DFT results

According to RPBE on rescaled PBEsol geometries, an isolated [10-10] wire in vacuum, 1.19 nm in diameter, of cobalt (Co) in P63/mmc (46 atoms per period) (remark: a lower magnetic state may have been missed) has a max. site magnetic moment of 1.94 Bohr magnetons, a minimum atomic magnetic moment m_min (negative when opposite to the largest moment) of 1.60 Bohr magnetons and a Σμ_i over all atoms in the 46-atom cell of 80.44 Bohr magnetons. According to RPBE on rescaled r2SCAN geometries, an unsupported 0.66-nm-thick nanosheet with (100) faces, made of cobalt monosilicide (CoSi) in P213 (thickness 12 atomic layers, each face terminated by Co and Si and cut 0.87 Å above the subsurface Co/Si layer, ordered Cl adatoms on the top face only, areal density 5.2 nm⁻²) (remark: a lower magnetic state may have been missed; functionals differ widely on its moments) has a max. site magnetic moment of 0.66 Bohr magnetons, a minimum atomic magnetic moment m_min (negative when opposite to the largest moment) of -0.37 Bohr magnetons and a Σμ_i over all atoms in the 13-atom cell of 0.90 Bohr magnetons.